Calculated properties

Compound	Space group	Case	Theory	Remark	QTAIM charge of Sc in the ground-state configuration [e]	μ(Sc) in the lowest-energy state [Bohr magnetons]	Ground-state relaxation volume [Å³]	Nearest scandium-nickel separation in the lowest-energy state [Å]	Nearest scandium-aluminum separation in the lowest-energy state [Å]
Ni2Al3	No. 164	Sc diffusion by exchange with a vacancy, on Al's site, paired with a vacancy of Al	DFT-r2SCAN	in the lowest pair an atom of Ni has filled the Al vacancy and left its own site empty	1.52	0	-1.8	2.45	2.94